First-principles data

PBEsol ΔSCF on HSE06 geometries predicts that a Si atom (bonded to 3 O at 1.61 to 1.64 Å and 1 Si at 2.38 Å; 1.1 Å from the defect's centre; 4.1 Å into the amorphous SiO2 from the interface) at an O vacancy (charge 0; 4.7 Å into the amorphous SiO2 from the interface) in a stack of SiO2-covered Si(110) (remark: atoms' shifts narrowly missed their lab check; one small model of the interface; the frozen core made Si's shifts 12% too large in test molecules; includes this model's interface dipole) has a Si 2p core-level shift relative to the mean binding energy inside defect-free Si of 2.85 eV, a Si 2p binding energy shift due to initial-state effects, relative to the line averaged over the silicon interior before the defect is introduced of 1.00 eV and a total minus initial-state Si 2p binding energy shift, both relative to the interior average of the defect-free Si of 1.85 eV.

ωB97M-V//PBE0-D3(BJ) gives the gas-phase reaction Zn(NMe2)2 + NH3 → Zn(NH2)(NMe2) + HNMe2 (remark: not checked against measurements) an enthalpy of reaction at 298 K of -8.7 kJ/mol, a Gibbs free energy of reaction at 298 K and 1 bar of -18 kJ/mol, a Gibbs free energy of reaction at 500 K and 1 bar of -27 kJ/mol and a Gibbs free energy of reaction at 700 K and 1 bar of -36 kJ/mol.

ωB97X-D3(BJ) gives gaseous NbMe3 (name: trimethylniobium) a q_Hirshfeld(Nb) of 0.65 e, a least positive Hirshfeld (stockholder) charge on one coordinated methyl group of -0.24 e, a maximum Hirshfeld charge on a single methyl ligand of -0.20 e, a Hirshfeld spin population ρ_spin(Nb) of 1.85, a minimum Hirshfeld spin population of an individual coordinated methyl group of 0.03 and a highest Hirshfeld-integrated spin density on a single methyl ligand of 0.07.

one-shot HSE06 on r2SCAN+rVV10 orbitals and geometries gives a Pbcn HfO2 (101) slab in vacuum (3 cation layers) (Miller indices referred to a 4.9 × 5.7 × 5.2 Å cell, clean surface) (remark: not checked against measurements; the film left that phase as it relaxed, and what it became depends on the search) a surface excess energy per unit area relative to the parent crystal, averaged over both sides of 1.261 J/m^2 and a total energy relative to the bulk m-phase (P21/c) of 1135.6 meV per cation.

HSE06 ΔSCF on r2SCAN+rVV10 geometries gives a C atom (in C9H24HfN3; bonded to 2 H, N and C; one of 3 alike) of the adsorbed product of the step Si-H* + Hf(NEtMe)4 → Si-Hf(NEtMe)3* + HNEtMe on hydrogen-passivated Si0.5Ge0.5(100)-2×1 surface (one H on each dimer atom) (adsorbed at a surface density of 0.82 × 10¹⁴ per cm²) (remark: its lab check passed, but had no case like this; one random arrangement of the alloy; the product may have lower forms) a binding energy Eb of the carbon 1s level with respect to the vacuum level of the surface without adsorbates (calibrated to one measured line) of 290.85 eV.

RPBE on rescaled rev-vdW-DF2 geometries gives Co/Si-terminated CoSi(100) with one Co atom 0.1 Å below the surface replaced by As (remark: the same calculation in rev-vdW-DF2 missed its lab check on pure metals; metastable, as the impurity lies lower away from the site) an E_seg (vs. equivalent site 4.3 Å deep, negative when this site is preferred) of -3.91 eV.

r2SCAN+rVV10 on r2SCAN geometries gives an additional copper atom in the amorphous Ge2As3Se5 matrix (mean over the most stable site of each cell) (remark: not checked against measurements; a learned potential made the glass; the guest binds to a flaw of the glass in some cells; charge or spin leaves the guest in some cells) a (0/+) defect level above the top of the valence band of 0.78 eV and a (-/0) defect level above the top of the valence band of 0.90 eV.

r2SCAN + a Boltzmann size-effect model gives 211 MAX phase Nb2AlC (monocrystalline, zero surface specularity, mean over crystallographic orientations) (remark: not checked against measurements; its bulk resistivity comes from a calculation that missed its lab check) an electrical resistivity at T = 295 K for a square cross-section interconnect line with 5 nm width of 74.2 uOhm cm, an electrical resistivity at T = 295 K for a square cross-section interconnect line with 10 nm width of 50.4 uOhm cm, an electrical resistivity at T = 295 K for a square cross-section interconnect line with 20 nm width of 38.5 uOhm cm and an electrical resistivity at T = 295 K for a square cross-section interconnect line with 50 nm width of 31.6 uOhm cm.

transition-state theory on optB88-vdW//r2SCAN+rVV10 predicts that the reaction Ru(tmm)(CO)3 → Ru(tmm)(CO)2* + CO (Ru(tmm)(CO)3 = tricarbonyl(trimethylenemethane)ruthenium) at a full inhibitor layer of benzenethiol (bound by PhSH + NH2* → C6H5S* + NH3; 3.4 per nm²) on non-crystalline Si3N4 with 4.3 surface NH2 and 4.3 surface NH per square nanometer (surface cell area 1.16 nm², p = 10 Pa) (remark: not checked against measurements; a higher saddle may lie on the way; from a constrained structure, not a true saddle; its edge-sharing tetrahedra may be unusually reactive; one patch of a glass that a learned potential made; the slab has a lower form; with estimated vibrations) has a lg(r_net / s⁻¹) per site, competing pathways excluded, T = 150 °C of -28.7, a lg(r_net / s⁻¹) per site, competing pathways excluded, T = 250 °C of -23.2 and a lg(r_net / s⁻¹) per site, competing pathways excluded, T = 350 °C of -19.5.

r2SCAN ΔSCF on r2SCAN+rVV10 geometries predicts that an F atom (bonded to 3 Ru of the surface; one of 3 alike) of reacted SF6 (split into F3S (on Ru) and 3 × F (on Ru)) on adsorbate-free Ru(0001) (adsorbed at a surface density of 0.99 × 10¹⁴ per cm²) (remark: its lab check passed, but had no case like this; other products may be lower) has a F 1s binding energy (referenced to the Fermi level, calibrated to one measured line) of 683.14 eV.

r2SCAN on HSE06 geometries gives the C(Si)-Ga(Si) complex in α-quartz SiO2 (charge 0, spin 1/2, about C1 symmetry, nucleus: C with 3 O at 1.23 to 1.31 Å, part of the defect, 2.56 Å from the atom with the most spin) a Voronoi spin population of the atom of -0.001 electrons.

r2SCAN on HSE06 geometries gives a vacancy of Zr in monoclinic ZrO2 [P21/c] (charge -1, spin 1/2, about C1 symmetry, nucleus: Zr with 7 O at 2.06 to 2.28 Å, 5.8 Å from the atom with the most spin) (remark: the state is in doubt) a CQ(⁹¹Zr) of -25.9 MHz and a Voronoi spin population of the atom of 0.000 electrons.